ScGa3O6 in Cm (+3% equibiaxial strain in (001), other strain components zero) was studied in LDA, where its calculated E_g^dir equals 2.400 eV.